Task: estimate the HISS result for Al on Ga's site with added F near the interface of amorphous SiO₂ on amorphous InGaZnO₄ (model 2) (in the amorphous InGaZnO₄, 2.3 Å away from interface 1) (remark: one site in one model; the passivant doesn't stay bonded at the defect; not checked against measurements).
Answer: binding energy with respect to atomic F (positive = exothermic binding), q = 0 → 0 1.58 eV, binding energy Eb referenced to an isolated F atom, positive for a bound state, for the Fermi level at the middle of the amorphous InGaZnO₄ band gap 2.57 eV and energy released on binding a free F atom, with the Fermi level at the conduction-band minimum of amorphous InGaZnO₄ 4.35 eV